Simulation summary

compound	symmetry	case	functional	result
TlAsP2S6	P21	on the lattice of TlSbP2S6	M05	calculated smallest direct gap 3.769 eV
W<sub>2</sub>SSe<sub>2</sub>Te	#156	+0.8% (0001) biaxial strain	evGW0@r²SCAN	calculated smallest direct gap 1.325 eV
Cs2K2HfSe4	C222	-	DD-RSH-CAM	calculated smallest direct gap 4.575 eV
YP<sub>5</sub>	#11	+3% [100] uniaxial strain, lateral dimensions fixed	hybrid DFT (HSE06)	calculated smallest direct gap 1.381 eV; energy relative to the unstrained cell 6.280 meV/atom; uniaxial stress, positive in tension 3.242 GPa
LiAgHgSiSe4	Pc	-	TASK	calculated smallest direct gap 1.721 eV
TiPbO<sub>3</sub>	#38	-	GLLB-SC	calculated smallest direct gap 3.768 eV
C<sub>10</sub>H<sub>16</sub>N<sub>2</sub>O<sub>2</sub>	#2	-	TASK	calculated smallest direct gap 3.849 eV
Rb2PbGe2Te4	C2/m	-	hybrid DFT (HSE06)	calculated smallest direct gap 1.362 eV